DFT results

## ScAl7N8 (space group Cm), Ba on Sc's site, an ordered alloy
r²SCAN results
remark: this charge state isn't settled
QTAIM charge of the Ba atom with the defect in the +3 charge state: 1.43 e